Calculated properties

Q: What does r2SCAN+rVV10//rev-vdW-DF2 give for the reaction H2O2* → 2 OH* on Rh(111) precovered with 1.3 hfac per nm² (1.57 nm² cell, hfac: hexafluoroacetylacetonate) (remark: the same calculation in rev-vdW-DF2 missed its lab check on clean surfaces' barriers; the saddle is mainly another motion than the bond's breaking; the slab's lower magnetic state isn't used)?
A: The reverse barrier referenced to the products adsorbed separately is 3.05 eV.